DFT results

Q: What does LDA (VWN) give for the Ni-Cu compound Ni2Cu [P-3m1, no. 164]?
A: The net magnetic moment μ is 0.3 μ_B/atom.

Task: estimate the r2SCAN result for Co8Mn3AlGa4 [Pm-3m].
Answer: net magnetic moment μ 0.9 μ_B/atom

Task: estimate the LDA result for vanadium sulfide (VS3) [P-1, no. 2].
Answer: net magnetic moment μ 0.0 μ_B/atom

Q: What does r2SCAN give for the Nb-Pt-Ni compound NbPt2Ni [I4/mmm, no. 139] (in the HfPt2Ni lattice)?
A: The net magnetic moment μ is 0.0 μ_B/atom.

Q: What does AM05 give for the Sc-Zr-Fe compound Sc4ZrFe5 [P4/mmm, no. 123]?
A: The net magnetic moment μ is 0.5 μ_B/atom.

Q: What does PBEsol give for indium chromium oxide (InCrO2) [C2/m, no. 12]?
A: The net magnetic moment μ is 0.0 μ_B/atom.

Task: estimate the optB88-vdW result for iron gold silicide (Fe2Au5Si) [Pbam, no. 55] (remark: not the ground state).
Answer: net magnetic moment μ 0.7 μ_B/atom

Task: estimate the PBEsol result for the Co-Pt-Ni compound Co2PtNi3 [P3m1, no. 156] (-1.2% biaxial strain parallel to (0001)).
Answer: net magnetic moment μ 0.9 μ_B/atom

Q: What does r2SCAN give for the Rh-Ni compound RhNi4 [I4/mmm, no. 139]?
A: The net magnetic moment μ is 0.8 μ_B/atom.

Q: What does PBEsol+U give for Eu2Pd2Ag [C2/c]?
A: The net magnetic moment μ is 2.8 μ_B/atom.

Task: estimate the BEEF-vdW result for Fe5Al3 [Cmmm] (+0.75% uniaxial strain along [001]).
Answer: net magnetic moment μ 1.0 μ_B/atom

Task: estimate the HSE12 result for the Rh-Pt-Ni compound Rh5PtNi4 [P3m1, no. 156] (remark: doubtful: the cells may be in different spin or electronic states, so their differences needn't come from the stated change).
Answer: net magnetic moment μ 0.9 μ_B/atom